DFT results

Crystal, Symmetry, Theory, Remark, Result
Pt2MnGe, "Cmcm, #63", r2SCAN, -, plasma energy ħω_p 4.60 eV; Fermi velocity vF (rms) 7.17 ×10⁵ m/s; ρλ 17.9 ×10⁻¹⁶ Ω m²; minimum plasma frequency 3.57 eV; highest plasma frequency ωp in any direction 5.64 eV; resistivity–mean free path product along the best axis 11.8 ×10⁻¹⁶ Ω m²
Cs2Ce2PuS6, "C2/m, #12", r²SCAN+rVV10, -, plasma energy ħω_p 0.15 eV; Fermi velocity vF (rms) 0.14 ×10⁵ m/s; ρλ 301 ×10⁻¹⁶ Ω m²; minimum plasma frequency 0.02 eV; highest plasma frequency ωp in any direction 0.21 eV; resistivity–mean free path product along the best axis 164 ×10⁻¹⁶ Ω m²
La2Rh4GaGe3, "P-4m2, #115", r2SCAN, -, Ge 4p partial density of states at the Fermi level per eV per Ge atom 0.48
C16H14N2O4S, "P-1, #2", r²SCAN with spin–orbit coupling, -, valence-band spin-splitting energy 0.00 meV; VB spin-splitting coefficient α 0.00 eV Å; magnitude of the conduction-band spin splitting 0.00 meV; conduction-band spin-splitting constant α 0.00 eV Å
Nb6Mo5Mn, "Immm, #71", r2SCAN, "metallic, and in good metals electrons carry most of the heat", Pugh ratio (K/G) 2.44; longitudinal sound velocity 5.70 km/s; shear wave velocity 2.93 km/s; average sound velocity 3.28 km/s; Debye temperature (ΘD) 384 K; minimum lattice contribution to the thermal conductivity 0.99 W m-1 K-1
CuMnAm2O6, "P21/c, #14", HSE06, -, calculated direct band gap 0.90 eV
KNaCuP2O7, "P21/c, #14", r²SCAN+U, -, absolute value of the nuclear quadrupole coupling constant of sodium 1.44 MHz; position of the highest-frequency peak in the sodium NQR spectrum 0.738 MHz; EFG Vzz (Cu) -16.8 ×10²¹ V/m²; (Vxx − Vyy)/Vzz at the Cu site 0.37; absolute value of the nuclear quadrupole coupling constant of copper 89.2 MHz; position of the highest-frequency peak in the copper NQR spectrum 45.6 MHz
Ba3Mg7Zn4, "C2/m, #12", r2SCAN, -, spectral width of the indefinite-permittivity range 0.00 eV; avg. Im ε_inter for λ from 800 to 2500 nm 50
Hf2Ta2Ir, "I4/mmm, #139", r2SCAN, -, EFG Vzz (Hf) -2.32 ×10²¹ V/m²; (Vxx − Vyy)/Vzz at the Hf site 0.00; absolute value of the nuclear quadrupole coupling constant of hafnium 189 MHz; position of the highest-frequency peak in the hafnium NQR spectrum 40.5 MHz; EFG Vzz (Ta) 19.5 ×10²¹ V/m²; (Vxx − Vyy)/Vzz at the Ta site 0.00
C16H8Cl2CuN2O4, "P21, #4", r²SCAN+rVV10, -, magnetic moment at the Cu site 0.65 μB
MgCu, "Pm-3m, #221", r2SCAN, -, λ_dip (reflectance) 670 nm; R_min at the reflectivity dip 69 %
LiGeBO4, "I-4, #82", r2SCAN, -, single-crystal elastic constant C16 -3.1 GPa
SrCaPd4In2, "P-6m2, #187", r2SCAN, -, imaginary part of the interband dielectric function at 3 eV 6.1; imaginary part of the interband dielectric function at 5 eV 3.4
Cr3B7O13Cl, F-43c, r²SCAN+U, -, energy separation to the next valence band of the same spin 0.00 eV
FeRu3O6, "Cmmm, #65", r²SCAN+U, -, lightness in the CIE L*a*b* color space 61; a* (CIELAB colour) 13; CIE b* 5; C* 14
Pt3Sb2S2, "I213, #199", r2SCAN, -, unscreened free-carrier plasma energy ħω_p 2.99 eV; lowest plasmon energy ħω_pl 19.62 eV; −Re(ε)/Im(ε) at a wavelength of 633 nm 0.14; absorptance averaged over the solar spectrum in the opaque limit 44 %; daylight transmission at 10 nm thickness 31 %; avg. Im ε_inter for λ from 800 to 2500 nm 44